Calculated properties

SrRhPF in P4/nmm, S on the P site, 1 in 8
functional: r²SCAN
substitution energy E_sub: -0.04 eV

chalcopyrite copper aluminum ditelluride, Sn on the Cu site, 1 in 10
functional: r²SCAN
remark: doubtful
substitution energy E_sub: 2.74 eV

stannite Cu2HgSnTe4, P on the Hg site, 1 in 4
functional: r²SCAN+D3(BJ)-ATM
substitution energy E_sub: 2.18 eV

MgPt4Zn3 in I4/mmm, Sn on the Zn site (next to 4 Mg and 8 Pt), 1 in 15
functional: r²SCAN+SOC
remark: doubtful: it includes the strain energy of another functional's geometry
substitution energy E_sub: 0.40 eV

BaZn6Si2 in P4/mmm, Hg substituting for Zn (12-fold site), 1 in 24
functional: GGA-PBEsol
substitution energy E_sub: -0.05 eV

La2Pt4Ga3Al in P-4m2, Ba on the La site, 1 in 8
functional: r²SCAN
substitution energy E_sub: 1.28 eV

HfWRuC in P-6m2, Cr substituting for W, 1 in 8
functional: OFR2
remark: doubtful: it includes the strain energy of another functional's geometry
substitution energy E_sub: 0.47 eV

Be2Zn4SeTe5 in Cm, Al substituting for Zn (site 4 of 4), 1 in 12
functional: HSE
remark: doubtful
substitution energy E_sub: 1.68 eV

Y3Co3In in Cmcm, Cd on the In site, 1 in 6
functional: PET-OMat-S (machine-learned potential)
substitution energy E_sub: 0.44 eV

TiSn2S2Se4 in P-3m1, Zr substituting for Ti, 1 in 4
functional: HSE06+D3(BJ)
remark: doubtful: it includes the strain energy of another functional's geometry
substitution energy E_sub: -0.93 eV

MoIr3 in P63/mmc, Cu substituting for Mo, 1 in 6
functional: BEEF-vdW
substitution energy E_sub: 1.47 eV

antimony trisulfide (Sb2S3) in P-1, Se on the S site (site 1 of 6), 1 in 24
functional: PET-OMat-S+D3(BJ) (machine-learned potential)
remark: doubtful: it relaxed to a cell whose proportions differ from the given one's by over 8%
substitution energy E_sub: 0.31 eV

tetragonal SrCuO2, Ir on the Sr site, 1 in 8
functional: HSE
remark: doubtful: it includes the strain energy of another functional's geometry
substitution energy E_sub: 7.17 eV

L12 NbRu3, Ir on the Nb site, 1 in 8
functional: HSE
remark: doubtful
substitution energy E_sub: 1.27 eV

TiV5Sn2 in P-4m2, Ge on the Sn site, 1 in 8
functional: optB88-vdW
remark: doubtful: it includes the strain energy of another functional's geometry
substitution energy E_sub: -1.24 eV

HfTi4Al2C3 in R3m, Nb on the Hf site, 1 in 4
functional: GGA-PBEsol
substitution energy E_sub: -0.02 eV

tungsten (W), substitutional Bi dopant, 1 in 32
functional: OFR2
remark: doubtful
substitution energy E_sub: 3.45 eV

Hg2Zn2SeTe3 in Pm, I on the Se site (site 1 of 2), 1 in 4
functional: r²SCAN
substitution energy E_sub: 0.64 eV

Y3Pd2Zn in P4/mmm, Co on the Pd site, 1 in 8
functional: r²SCAN
substitution energy E_sub: 1.96 eV

Rh2Al5 in P63/mmc, Pd substituting for Al (next to 8 Al and 4 Rh), 1 in 20
functional: GGA-PBEsol
substitution energy E_sub: 0.04 eV

Ag2Cu in P-3m1, Au substituting for Ag (site 2 of 3), 1 in 24
functional: BEEF-vdW
remark: doubtful: it includes the strain energy of another functional's geometry
substitution energy E_sub: -0.18 eV

Sc3Zr in P-6m2, Hf substituting for Zr, 1 in 9
functional: vdW-DF-cx
remark: doubtful: it includes the strain energy of another functional's geometry
substitution energy E_sub: 0.04 eV

Hf3Co3Ga in Cmcm, Sn on the Ga site, 1 in 6
functional: GGA-PBEsol
substitution energy E_sub: 0.70 eV

double perovskite barium lutetium tantalate, W on the Ta site, 1 in 4
functional: r²SCAN
substitution energy E_sub: 3.75 eV

Hf4O in Pm-3m, Ti on the Hf site (14-fold site), 1 in 32
functional: r²SCAN
substitution energy E_sub: 0.08 eV

Ca2AlGeAs in P-1, Si on the As site, 1 in 6
functional: PET-OMat-S (machine-learned potential)
substitution energy E_sub: 2.14 eV

ZrMoN2 in R-3, Nb on the Zr site (site 2 of 2), 1 in 12
functional: r²SCAN
substitution energy E_sub: 0.81 eV

double perovskite MgLa2GeO6, Ir on the Mg site, 1 in 4
functional: AM05
remark: doubtful: it includes the strain energy of another functional's geometry
substitution energy E_sub: 7.81 eV

orthorhombic barium disilicide, Au on the Si site (site 1 of 3), 1 in 32
functional: r²SCAN
substitution energy E_sub: 0.85 eV

SrCuZn3 in C2/c, Na on the Sr site, 1 in 6
functional: MACE-MPA-0 (machine-learned potential)
substitution energy E_sub: 1.23 eV

Pb4SSe3 in Imm2, Ga substituting for Pb (site 2 of 3), 1 in 16
functional: SevenNet-0 (machine-learned potential)
substitution energy E_sub: 0.55 eV

RbAuTe in P63/mmc, I substituting for Te, 1 in 8
functional: GGA-PBEsol
substitution energy E_sub: 0.42 eV